First-principles data

| crystal | symmetry | system | functional | remark | result |
|---|---|---|---|---|---|
| orthorhombic Sr2PdAuIn4 intermetallic | Amm2, #38 | (100) surface, terminated by half a plane of In over In and SrPd and, on the other side, terminated by half a plane of In over SrAu | r²SCAN | - | mean surface energy 0.87 J/m²; mean tensile surface stress averaged over directions 0.8 N/m |
| tetragonal manganese silicide (Mn13Si3) | P4mm, #99 | (100) surface, terminated by half a plane of Mn2Si2 over 4 Mn | r²SCAN | - | work function 4.2 eV |
| orthorhombic niobium palladium sulfide (Nb2Pd3S8) | Pbam, #55 | (010) surface, terminated by S over Pd and S, from the bulk band edges | r²SCAN | - | electron affinity 5.1 eV |
| orthorhombic Te2SO7 | Pmn2_1, #31 | (010) surface, terminated by O over S (out of SO2), 2 O (out of SO2), O and 2 Te | r2SCAN+rVV10 | - | outer atoms move out from slab middle (O) -0.15 Å |
| rhombohedral magnesium zinc oxide (MgZnO2) | R-3m, #166 | point defect Mg_Zn, growth conditions most conducive to defect formation | r2SCAN with HSE06 band edges | Its formation energy is below zero at every Fermi level, so either the crystal takes up this defect in bulk, or a competing phase that would limit it isn't listed | formation energy with Fermi level at valence band top (charge 0) -0.32 eV |
| Na2Ir(OH)6 | P-1 | (111) surface, ending in 3 H over 3 O, from the bulk band edges | r2SCAN+rVV10 | - | electron affinity 2.7 eV |
| monoclinic Ta3O6N | Cm, #8 | (010) surface, terminated by Ta3O6N over Ta3O6N | r²SCAN | - | filled surface states above valence top 0.67 eV; tensile surface stress averaged over directions 2.7 N/m |
| tetragonal Fe4MnSiB2 | I4/mcm, #140 | (101) surface, terminated by half a plane of Si over Fe | r²SCAN | - | work function 4.4 eV |
| DyOF | R-3m | N on O's site | HSE06 | further charges may be stable; 4f levels left out | transition level above valence band (+3/+2) 1.44 eV; transition level below conduction band (+3/+2) 5.22 eV; transition level above valence band (+2/0) 2.21 eV; transition level below conduction band (+2/0) 4.45 eV; transition level above valence band (0/-1) 2.42 eV; transition level below conduction band (0/-1) 4.25 eV |
| cubic NH4BPO4F | P2_13, #198 | (110) surface, terminated by H over H, half a plane of N2O2, 3 H and NH2BPO2F, from the bulk band edges | r²SCAN | - | ionization energy 7.9 eV |
| cubic Ca2NF | Fd-3m, #227 | (210) surface, terminated by Ca over Ca2N2F2 | r²SCAN | - | surface energy 1.2 J/m2 |
| monoclinic lanthanum copper sulfide (LaCuS2) | P2_1/c, #14 | point defect Mg_Cu, growth conditions most conducive to defect formation | r2SCAN with HSE06 band edges | further charges may be stable | formation energy with Fermi level at valence band top (charge +1) -0.07 eV; formation energy with Fermi level at valence band top (charge 0) 2.10 eV |